NaCuBrI (space group #156), with the lattice vectors of AgCuBrI; DFT-PBEsol; computed direct gap Eg,dir 1.562 eV
C₂₀H₈N₂S₄ (space group #4), under 4.5 GPa pressure; r2SCAN+D3(BJ); hole conductivity effective mass (directional harmonic mean) 1.355 m_0
ZrNbCAs (space group P-3m1), P-3m1 order with 15% unlike pairs; DFT-r2SCAN; V/N 15.3 Å³/atom
MgZrO₃ (space group #167); DFT-r2SCAN; V/N 12.1 Å³/atom
ordered Ge₀.₇₅Sn₀.₂₅Se₀.₅Te₀.₅ (space group #99); mBEEF; V/N 26.2 Å³/atom
Ni₃PdPt₄Ga₄ (space group #8); SevenNet-l3i5 (machine-learned potential); incompressibility 157 GPa
NaAg2LaP2 (space group P-3m1); vdW-DF2 (remark: doubtful); electron effective mass m* 0.11 m_0
InGa₂S₃ (space group #12); PET-OMAD-S+D3(BJ) (machine-learned potential) (remark: without LO-TO splitting); ω_max(Γ) 358 cm-1
YCrNi₄ (space group #216); DFT (LDA); average DOS within approximately ±0.2 eV of the Fermi level 1.237 states/eV per atom; spin polarisation of the electronic states near the Fermi level 5.48 %; max. atomic spin moment ms 3.337 μ_B
Ti₂FeIrCo₂Al₂ (space group #115); WC; average DOS within approximately ±0.2 eV of the Fermi level 0.494 states/eV per atom; spin polarisation of the electronic states near the Fermi level 61.73 %; max. atomic spin moment ms 0.459 μ_B
Sn₃Bi₆Te₁₁Se (space group #8); LAK; electron effective mass m* 0.17 m_0
Cs₂InBiI₆ (space group #225), under biaxial strain of +1.5% in the (111) plane; GW (G0W0@r2SCAN); computed band gap 1.28 eV
tetragonal BaTiO₃ (space group #99); rev-vdW-DF2; electron effective mass m* 0.61 m_0 [measured: electron mass 6.5 m_e (n-type)]
KBaGeO₃F (space group #187); DFT-r2SCAN (remark: doubtful); c-axis lattice parameter 4.866 angstrom; average distance from the Ba site to its 2 nearest neighbors 2.433 angstrom
ZrTeFI (space group #6); vdW-DF3-opt1 (remark: doubtful: it includes the strain energy of another functional's geometry); E − E(R3m order, 40% unlike pairs) 11.86 meV/atom
In₃P₂Sb (space group #139); HISS; incompressibility 76 GPa
ordered In₂S₂Te₀.₅Se₀.₅ (space group #8); HSE06+D3; computed band gap 0.60 eV
K₂HfTaO₆ (space group #123); DFT-r2SCAN (remark: without LO-TO splitting); ω_max(Γ) 816 cm-1
ordered MoS₀.₅Se₀.₅Te (space group #156); r2SCAN+rVV10; computed direct gap Eg,dir 0.248 eV
MgSiB4 (space group P6/mmm), on the lattice of MgAlB4; r2SCAN+D3(BJ); computed band gap 0.00 eV
A15 V₃Pd (space group #223); optB86b-vdW; average DOS within approximately ±0.2 eV of the Fermi level 1.640 states/eV per atom
FeCoPd₆ (space group #123); PET-OMat-S (machine-learned potential); V/N 14.6 Å³/atom
MgSe₂ (space group #166); DFT (LDA); V/N 24.4 Å³/atom
ordered GaSe₀.₆₂₅S₀.₃₇₅ (space group #156), under biaxial strain of +2% in the (0001) plane; r2SCAN+D3(BJ); (0001) out-of-plane strain -1.256 %